Computed values

At the r2SCAN meta-GGA level, a (010) slab of Bi1 Cu1 O2 (C2/m, No. 12) (Bi1 Cu1 O2 termination above Bi1 Cu1 O2) shows a surface energy σ of 0.38 J m⁻².
According to r2SCAN meta-GGA, a (001) slab of Al1 B8 Ni9 (Cmcm, No. 63) (a half layer of Ni termination above 2 B) has a surface energy σ of 2.22 J m⁻².
According to r2SCAN meta-GGA, a (110) slab of Ce1 Ga3 Pd1 (Cmcm, No. 63) (Ga termination above 2 Ga) has a surface energy σ of 1.06 J m⁻².
At the r2SCAN meta-GGA level, a (010) slab of B1 Nb1 Ni1 (Cmcm, No. 63) (Ni termination above Nb) shows a surface energy σ of 2.96 J m⁻².
At the r2SCAN meta-GGA level, the (210) surface of NbVP (Pnma) (ending in P over Nb) shows a surface energy σ of 1.95 J m⁻².
At the r2SCAN meta-GGA level, a (010) slab of Cu1 La1 Si3 Y1 (Fmmm, No. 69) (a half layer of LaY termination above CuSi3) shows a surface energy σ of 1.75 J m⁻².
According to r2SCAN meta-GGA, a (101) slab of Fe2 La1 Si2 (I4/mmm, No. 139) (Si termination above Fe) has a surface energy σ of 1.62 J m⁻².
At the r2SCAN meta-GGA level, a (01-12) slab of Ba1 Li2 Mg2 Si2 (R-3m, No. 166) (a half layer of Ba termination above Li) shows a surface energy σ of 0.71 J m⁻².
According to r2SCAN meta-GGA, the (110) surface of cubic Laves phase SrPd2 (Fd-3m) (ending in half a plane of Pd over SrPd) has a surface energy σ of 1.16 J m⁻².
At the r2SCAN meta-GGA level, a (100) slab of B1 Cu1 Hg2 S4 (I-4, No. 82) (S termination above S) shows a surface energy σ of 0.30 J m⁻².
At the r2SCAN meta-GGA level, the (11-21) surface of LuIr3B2 (P6/mmm) (ending in half a plane of Ir over LuIr2B2) shows a surface energy σ of 1.97 J m⁻².
At the r2SCAN meta-GGA level, the (111) surface of PuIn3 (Pm-3m) (ending in PuIn3 over PuIn3) shows a surface energy σ of 0.88 J m⁻².
At the r2SCAN meta-GGA level, a (01-1) slab of Cu2 Na2 O11 Si4 (P-1, No. 2) (Cu termination above NaO) shows a surface energy σ of 0.62 J m⁻².
At the r2SCAN meta-GGA level, a (10-10) slab of 6H-ZnS (P63mc, No. 186) (ZnS termination above ZnS) shows a surface energy σ of 0.91 J m⁻².
At the r2SCAN meta-GGA level, the (10-11) surface of SrAgP (P63/mmc) (ending in half a plane of Sr over Ag) shows a surface energy σ of 0.85 J m⁻².
At the r2SCAN meta-GGA level, a (100) slab of C15 LuFe2 (a half layer of Fe termination above Lu) shows a surface energy σ of 1.73 J m⁻².
According to r2SCAN+rVV10, the (001) surface of BaSnS3 (Pnma) (ending in half a plane of S over Sn, S, Ba, S, S, Ba, S, Sn and 2 S) has a surface energy σ of 0.69 J m⁻².
According to r2SCAN+rVV10, the (100) surface of Al(OH)2I·2H2O (C2/c) (ending in half a plane of H over H) has a surface energy σ of 0.28 J m⁻².
At the r2SCAN meta-GGA level, a (110) slab of O4 P1 Tm1 (I41/amd, No. 141) (2 O termination above TmP) shows a surface energy σ of 1.14 J m⁻².
At the r2SCAN meta-GGA level, a (211) slab of Co1 H5 Zr2 (P4/ncc, No. 130) (H termination above H and H) shows a surface energy σ of 1.41 J m⁻².
At the r2SCAN meta-GGA level, a (010) slab of β-AlF3 (a half layer of Al termination above F) shows a surface energy σ of 0.78 J m⁻².
According to r2SCAN meta-GGA, the (10-11) surface of SrSn3 (R-3m) (ending in Sr over Sn) has a surface energy σ of 0.45 J m⁻².
At the r2SCAN meta-GGA level, a (100) slab of Co3 In2 O8 (C2/m, No. 12) (In termination above 4 O) shows a surface energy σ of 1.45 J m⁻².
According to r2SCAN meta-GGA, the (010) surface of CoAsS (Pmn21) (ending in S over Co) has a surface energy σ of 1.89 J m⁻².
According to r2SCAN meta-GGA, the (100) surface of Y2MgZn4 (C2/m) (ending in half a plane of Mg over Zn) has a surface energy σ of 1.21 J m⁻².
According to r2SCAN+U, a (110) slab of Al1 F5 Mn1 (Cmcm, No. 63) (2 F termination above Al) has a surface energy σ of 0.58 J m⁻².
At the r2SCAN+rVV10 level, the (100) surface of rock-salt PbSe (Fm-3m) (ending in PbSe over PbSe) shows a surface energy σ of 0.38 J m⁻².
At the r2SCAN meta-GGA level, a (10-11) slab of Ca1 In2 P2 (P63/mmc, No. 194) (a half layer of CaIn2 termination above In) shows a surface energy σ of 0.91 J m⁻².
At the r2SCAN meta-GGA level, a (100) slab of As1 Ca1 P1 Sr1 Zn1 (Cmc21, No. 36) (As1 Ca1 P1 Sr1 Zn1 termination above As1 Ca1 P1 Sr1 Zn1) shows a surface energy σ of 1.04 J m⁻².
At the r2SCAN meta-GGA level, a (103) slab of Ca1 Ir2 Si2 (I4/mmm, No. 139) (Ir termination above Si) shows a surface energy σ of 1.62 J m⁻².
According to r2SCAN meta-GGA, a (110) slab of B4 Mn1 (Immm, No. 71) (2 B termination above Mn) has a surface energy σ of 2.13 J m⁻².
At the r2SCAN meta-GGA level, the (010) surface of Sc2RuSi2 (C2/m) (ending in Sc2RuSi2 over Sc2RuSi2) shows a surface energy σ of 2.15 J m⁻².